Simulation summary

r2SCAN+rVV10 gives RuCp2 adsorbed on bare Si0.5Ge0.5(100), with buckled dimers (p(2×2)) (adsorbed as the whole molecule, 0.82 per square nanometre) (remark: partly dissociated, with a bond stretched by over 18%; one random arrangement of the alloy) a shortest bond from adsorbate Ru to surface Ge of 2.47 Å, a shortest bond from adsorbate C to surface Si of 1.91 Å, a largest change in Ru-C bond length on adsorption of 0.686 Å, a maximum change in C–C bond length upon adsorption of 0.104 Å and a largest change in C-H bond length on adsorption of 0.025 Å.
a mean-field microkinetic model on rev-vdW-DF2 (worse than guessing on published processes) predicts that thermal ALD TiSi₂ (substrate: C49-TiSi₂(021) with a < c < b, termination: Si, pulse order: TiBr₄, Si₂H₆) (doses: 10 Pa for 2 s then 100 Pa for 10 s, with 5 s purges) (remark: this model missed its lab check; some by-products' volatility is assumed; no growth of TiSi2; that may be false, as this functional puts deposition too far uphill) has a net growth per cycle (GPC) of Si at 200 °C of 0.041 atoms/nm² and a net growth per cycle (GPC) of Ti at 200 °C of 0.021 atoms/nm².
RPBE predicts that O on N's site next to a vacancy of N in rock-salt ZrN [Fm-3m] (in the lowest form on its migration path) (remark: a rival form or path lies close; not checked against measurements) has a defect relaxation volume of 0.8 Å^3.
HISS gives H interstitial in amorphous In-Ga-Zn-O (In:Ga:Zn = 4:2:3) (Δμ = 0 relative to ½H₂, EF = CBM, sample 5 with 168 atoms) (remark: a learned potential made the glass; not checked against measurements; includes a lasting rearrangement of the glass) a ΔEf of OH adjacent to two trapped electrons at its lowest-energy site (q = -1) of 0.21 eV.
optB88-vdW//rev-vdW-DF2 gives AlI₄* → AlI₃* + I* on Al/Sc-terminated Al₃Sc(111) (remark: this method puts whole depositions too far uphill) an energy of reaction with all species adsorbed separately of -0.96 eV.
r2SCAN on HSE06 geometries gives the Hf_In–v_In center in InGaZnO₄ [No. 10] (Ga and Zn ordered in rows, charge -1, spin 1/2, on the In site with 6 O at a mean 2.19 Å and the In site with 6 O at a mean 2.19 Å, about C1 symmetry, nucleus: O with 1 Zn at 2.02 Å and 2 In at 2.23 Å, with the most spin) (remark: in a test radical the isotropic part was over 25% off the all-electron value) a ¹⁷O Fermi contact term of -93.0 MHz and a ¹⁷O anisotropic HFCC A_aniso (A∥ = A_iso + 2A_aniso) of -116 MHz.
RPBE//rev-vdW-DF2 predicts that *CH₃CCHC(CH₃)O + *O → *CH₃CCHC(CH₂)O + *OH on Mo(110) has a reaction barrier referenced to the separately adsorbed reactants of 1.61 eV.
rev-vdW-DF2//r2SCAN+rVV10 predicts that the reaction O-H* + Hf(NMe2)4 → O-Hf(NMe2)3* + HNMe2 (Hf(NMe2)4 = tetrakis(dimethylamido)hafnium) at a full inhibitor layer of acetylacetone (enol) (bound by Hacac + OH* → C5H7O2* + H2O; 3.3 per nm²) on amorphous HfO₂ with 6.7 OH/nm² (A = 1.19 nm² per cell) (remark: not checked against measurements; a surface atom is drawn up, over an unknown barrier; one patch of a glass that a learned potential made) has a ΔE_rxn (separated reactants → adsorbed products) of 0.54 eV and an E(separated products) − E(separated reactants) of 0.59 eV.
r2SCAN+rVV10 gives pseudomorphic W on Pd(110) (remark: this method missed its lab check on wetting; the program warned about an electronic state; the slab's magnetism may be an artefact) a formation energy per atom of monolayer 1 relative to the unstrained bulk metal (negative = wetting) of 1.32 eV, a ΔEf (ML 3) per atom vs. unstrained bulk metal of 0.56 eV, a surface energy change Δγ at 1 ML, with the film metal referenced to its bulk of 1.98 J/m2 and an average energy per atom to desorb the whole first monolayer as free atoms of 7.03 eV.
LAK on r2SCAN geometries gives an O atom (bonded to 2 In and 1 Ga at 1.82 to 2.15 Å) in amorphous multicomponent oxide with In, Ga and Zn cations in a mole ratio of 3:1:2 (defect-free, melt-quenched sample 3) (remark: such values missed their lab check; a learned potential made the glass) an electric quadrupole coupling constant C_Q of the O-17 nucleus of 4.13 MHz.
CCSD(T)//PBE0-D3(BJ) gives the gas-phase reaction AlMe3(NH2Me) → AlMe3 + MeNH2 a bond dissociation enthalpy at 298 K of 112.7 kJ mol⁻¹.
r2SCAN+rVV10//rev-vdW-DF2 predicts that SiH₂ adsorbed on the Si-terminated CoSi₂(111) surface (remark: the same calculation in rev-vdW-DF2 missed its lab check) has an E_f (vs. SiH₄(g), H₂(g)) of -0.97 eV.
DD-PBE0 gives a substitutional nitrogen impurity (N_O) in amorphous In-Ga-Zn-O of composition In:Ga:Zn = 2:3:1 (at an O site with original bond lengths of 1.85 and 2.02 Å (Ga–O) and 2.09 Å (In–O), EF at the CBM, relative to ½N₂ and ½O₂) (remark: a learned potential made the glass; not checked against measurements, and a related check on crystals missed; a single hole may be bound too weakly; one site in one model) a ΔEf (charge 0) of 4.59 eV.
CCSD(T)//ωB97X-D3(BJ) gives the gas-phase ion-pair dissociation e⁻ + BHI₂ → BI₂⁺ + H⁻ + e⁻ (remark: not checked against measurements) a thermochemical threshold at 0 K of 10.36 eV.
PBEsol + Boltzmann transport with a constant mean free path predicts that ScIr₃B₄ [No. 176] (r2SCAN-relaxed structure) (remark: not checked against measurements) has a three-axis average of the transverse orbital MR at a field-mean free path product of 100 T nm of 2.8 %, a three-axis average of the transverse orbital MR at a field-mean free path product of 1000 T nm of 94 %, an orbital Δρ/ρ (B ∥ I, three-axis average, Bℓ = 100 T nm) of 0.80 % and an orbital Δρ/ρ (B ∥ I, three-axis average, Bℓ = 1000 T nm) of 13 %.
r2SCAN+rVV10 gives wurtzite ZnO containing 8.33 at.% beryllium relative to total cations ((0001) film, biaxial strain ε = -2%, one quasi-random cation arrangement in a Zn₄₄Be₄O₄₈ cell) (remark: the same calculation in HSE06 missed its lab check) a calculated band gap (counting any defect levels) of 1.4 eV.
DFT (PBEsol) gives wurtzite AlN containing 16.7 at.% dysprosium relative to total cations (fully relaxed, single Al₄₀Dy₈N₄₈ SQS) a low-frequency dielectric constant for E ⊥ c, clamped cell of 9.64 and a static dielectric constant along c at fixed strain of 11.93.
harmonic transition-state theory on r2SCAN+rVV10//rev-vdW-DF2 predicts that the reaction Al(acac)(CH3)* → Al(acac)* + CH3* on Al/Rh-terminated RhAl(110) (acac: acetylacetonate) (remark: the same calculation in rev-vdW-DF2 missed its lab check on barriers) has a lg(k_fwd/s⁻¹) at 200 °C of 2.4, a lg(k_fwd/s⁻¹) at 300 °C of 4.7, a lg(k_fwd/s⁻¹) at 400 °C of 6.2 and a common logarithm of the rate constant of the back reaction in s⁻¹ per site, at 300 °C and unit coverages of 5.0.
ωB97M-V//ωB97X-D3(BJ) gives the gas-phase dissociation MoO2(OiPr) → MoO(OiPr) + O (remark: not checked against measurements) a D_0 of 6.21 eV.
hybrid DFT (HSE06) gives the v_Ca–v_F center in cubic CaF₂ (ground-state configuration in each charge state) (remark: the supercell may bias an open shell's anisotropy; not checked against measurements) a (dE_f/dε_∥)_min over orientations, (001) biaxial strain, tension positive, q = 0 of -89 meV/%, a maximum dE_f/dε over defect orientations for biaxial tensile strain in the (001) plane, charge state 0 of -24 meV/%, a minimum ∂E_form/∂ε over orientations, uniaxial tension along [110] with lateral relaxation, charge state 0 of -38 meV/% and a strain derivative of the defect formation energy for uniaxial stress along [110] (tensile strain positive), charge state 0, maximum over defect orientations of 6 meV/%.
rev-vdW-DF2 predicts that a 4-layer stack of InSe in AbbA BccB AbbA BaaB stacking (sites lettered from the bottom, anions in capitals) (remark: not checked against measurements) has an a (fixed at the monolayer value) of 4.035 Å, an interlayer adhesion energy per interface of 15.75 meV/Å², an electrostatic potential jump from the vacuum below to the vacuum above of -2.9 mV and a vertical 2D polarization (up is positive) of -0.026 pC/m.
rev-vdW-DF2//r2SCAN+rVV10 gives the removal of one surface atom as GeF2(g) on initially bare Ge(100), with buckled dimers (p(2×2)), after adsorbing 12.5 F per nm² (1.28 nm² cell) (remark: not checked against measurements; a rebuilt layer, which a real surface needn't reach; an upper bound) an energy required for removal at the least strongly held site found, any ligands being taken from the surface of 0.90 eV.
DFT (r2SCAN) gives the Ag_Sn defect in rutile SnO₂ (ground-state configuration in each charge state) (remark: not checked against measurements) a lowest principal value of the elastic dipole tensor for q = +1, EF = E_VBM (positive = expansive) of -6.1 eV, an intermediate principal value of the elastic dipole tensor (positive = expansive) for charge state +1, Fermi level at the VBM of -2.1 eV and a highest elastic dipole principal value for the defect with charge +1, Fermi level at the top of the valence band (expansion positive) of -2.0 eV.
LAK + Landauer transport predicts that interstitial O impurity at an asymmetric Σ27 grain boundary in fcc Cu, (1 4̄ 1)/(1̄1 4̄ 5), misorientation 35.4° (site 48 of 91, sorted from most to least stable with an ML potential, 1.23 solute atoms nm⁻²) (remark: the same calculation in r2SCAN missed its lab check on pure metals' clean boundaries) has an additional specific resistance due to the solute of 0.158 fΩ m², a specific resistance of 0.329 fΩ m², a mean probability of electron backscattering at the interface of 27.1 % and a G/A (Landauer) of 0.8228 ×10¹⁵ S/m².
rev-vdW-DF2 with HSE06 band edges predicts that the Mg_Ga defect in zinc blende GaP [No. 216] (chemical potentials referenced to the elemental phases) (remark: not checked against measurements) has an E_form (EF at midgap) of 0.00 eV and a favoured charge state with the Fermi energy at the middle of the band gap of -1 e.
transition-state theory with Eckart tunneling on PBE0-D3(BJ)//ωB97X-D3(BJ) gives the gas-phase abstraction Ru(PhEt)(chd) + OH → Ru(cyclo[C(CH2CH2)CHCHCHCHCH])(chd) + H2O (PhEt: ethylbenzene, chd: 1,3-cyclohexadiene) (remark: not checked against measurements; overstated, as the saddle lies below the reactants) a log10 of the high-pressure-limit rate constant (cm³ molecule⁻¹ s⁻¹) at 100 °C of -11.5, a log10 of the high-pressure-limit rate constant (cm³ molecule⁻¹ s⁻¹) at 200 °C of -11.9, a log10 of the high-pressure-limit rate constant (cm³ molecule⁻¹ s⁻¹) at 300 °C of -12.1 and a log10 of the high-pressure-limit rate constant (cm³ molecule⁻¹ s⁻¹) at 400 °C of -12.3.
RPA+rSE@PBEsol//r2SCAN+rVV10 gives H2O adsorbed on α-cristobalite SiO2(101) with 4.9 OCH3 per nm² (coverage 0.61 per nm², intact) (remark: not checked against measurements; at best metastable, as a reacted form is lower in r2SCAN+rVV10) a binding energy to the surface (negative if bound) of -0.47 eV.
CCSD(T) with measured sublimation enthalpies predicts that the reaction Ru(C2H5)Cp(CO)2(g) + 7 O2(g) → Ru(s) + 7 CO2(g) + 2 CO(g) + 5 H2(g) has an enthalpy of reaction at 298 K of -28.69 eV.
r2SCAN with HSE06 band edges predicts that Pd on Si's site in Si2ON2 [Cmc21] (in the growth that favours it most, with chemical potentials relative to the elements of -0.25 eV for Pd and -1.69 eV for Si) (remark: not converged with the cell's size; an unsure finite-size correction; not checked against measurements) has a formation energy E_f of the defect with charge -3 for a Fermi level at the top of the valence band of 19.02 eV and a formation energy E_f of the defect with charge -4 for a Fermi level at the top of the valence band of 24.63 eV.
DFT (PBEsol) predicts that a rutile TiO₂ supercell (16 formula units) containing 1 oxygen vacancy and 2 Lu substituting for Ti (lowest-energy configuration found, relaxed to zero stress, space group P1, parent rutile axes with a ≤ b) (remark: the same calculation in PBEsol on the r2SCAN+rVV10 structure missed its lab check; the rutile cell can't hold a distortion that may lower it) has an ε∞,aa of 6.20, a high-frequency relative permittivity ε∞ in the b direction of 6.17 and an electronic (ion-clamped) permittivity along c of 7.17.
r2SCAN+rVV10 gives a tetragonal P4mm PbTiO₃(001) ferroelectric capacitor with V(001) electrodes under short-circuit boundary conditions (17 cation planes thick, ending in TiO2, bcc V strained to fit the film, abrupt single-domain model, at the interface that the polarization points away from) (remark: not checked against measurements; the electrode is strained by up to 7.9%) a vertical distance between the outermost film cations and the electrode's surface plane of 2.32 Å, an electrode rumpling (first atomic layer) of 0.00 Å, an electrode Bader charge (half nearest the interface) of 4.78 e/nm², a mean O Bader charge (outermost O sites of the film) of -1.25 e and a signed distance from the film's outermost cation plane to its outermost oxygen atom (outward positive) of 0.42 Å.
ωB97M-V/SMD//B3LYP-D4 with 12 explicit outer waters predicts that the aqueous-phase conversion of [CrCl₂(H₂O)₄]⁺ to [CrCl₂(OH)(H₂O)₃] with release of H⁺ (remark: this method missed its lab check; the method's mean absolute error on like measurements is 1.6 log units) has a dissociation constant (pKa, 25 °C) of 6.2 and a standard free energy of reaction (ΔG°_r, 25 °C) of 35.5 kJ mol⁻¹.